Compound  Space group  System  Functional  Remark  Result
double perovskite LiLa₂TaO₆  -  at 12 GPa  r²SCAN+D3(BJ)-ATM  doubtful  directionally averaged hole effective mass (harmonic mean) 1.366 m_0
monoclinic TeSe₃O₈  Pm, No. 6  +1% uniaxial strain along [010]  PET-OMAD-S+D3(BJ) (machine-learned potential)  -  volume 13.8 Å³/atom
Si2CN4  Aea2  -  HSE06  -  volume 13.2 Å³/atom
cubic Mo₄NiGaS₈  F-43m, No. 216  -  MACE-MPA-0 (machine-learned potential)  -  K0 131 GPa